Simulation summary

With r2SCAN, we obtain for an interstitial hydrogen atom neighboring a titanium-for-silicon substitution in beta-Si<sub>3</sub>N<sub>4</sub> (charge +1, atom: N with 1 H at 1.07 Å, 2 Si at 1.78 to 1.79 Å and 1 Ti at 2.00 Å, 1.1 Å from the defect) a ground-state q<sub>Bader</sub>(N) of -1.98 e and a Bader charge difference Δq of N (defective minus pristine crystal) of 0.33 e.